Calculated properties

1. amorphous SiBON (21.8 at.% Si, 18.5 at.% B, 36.4 at.% O and 23.3 at.% N): r2SCAN+rVV10 (remark: a learned potential made the glass) density ρ 2.308 g/cm3, Young modulus 93.132 GPa, cation coordination number (mean) 3.510, average bond length 1.573 angstrom, ΔE$_{form}$ -1.994 eV atom⁻¹